Task: estimate the r2SCAN with HSE06 band edges result for an O dopant on a S site in SnS₂ (tin(IV) sulfide) in Fd-3m, #227.
Answer: FWHM at 300 K of the luminescence from electron capture by a centre of charge +1 0.39 eV

Task: estimate the HSE06 result for the (001) surface plane of cryolite-type sodium hexafluoroscandate (terminated by NaF over F, from the bulk band edges).
Answer: electron affinity (EA) -0.03 eV

Task: estimate the r2SCAN result for an O dopant on a F site in CaF₂ (calcium difluoride) in Fm-3m, #225 (remark: the host may rearrange around O_F(+2); the host may rearrange around O_F(+1)).
Answer: (2+/1+) double donor level above the valence band -0.09 eV

Task: estimate the HSE06 result for the (10-10) surface plane of SrMg₂Bi₂ in P-3m1, #164 (terminated by a half layer of Sr over MgBi, from the bulk band edges).
Answer: electron affinity (EA) 2.06 eV

Task: estimate the r2SCAN with HSE06 band edges result for a Cl dopant on an O site in Ge(SO₃)₂ in P2₁/c, #14 (at (0.3, 0.72, 0.59) on a 4e lattice site).
Answer: (1+/0) donor level above the valence band 2.63 eV, (1+/0) donor level below the conduction band 2.44 eV, (0/1-) acceptor level above the valence band 4.07 eV and (0/1-) acceptor level below the conduction band 0.99 eV

Task: estimate the r2SCAN result for the (110) surface of SnGe2O6 in C2/c (ending in O over O and Sn, from the bulk band edges).
Answer: electron affinity (EA) 4.90 eV

Task: estimate the r2SCAN+U+rVV10 result for KMo₂O₂Cl₆ in C2/m, #12.
Answer: volume 21.8 Å3/atom

Task: estimate the r2SCAN+rVV10 with HSE06 band edges result for a Mg dopant on a Na site in Na₂AuSb in Cmcm, #63 (in the growth regime where the defect forms most readily) (remark: further charges may be stable).
Answer: ΔEf(q = +1) with the Fermi energy at the VBM 0.17 eV and ΔEf(q = 0) with the Fermi energy at the VBM 0.83 eV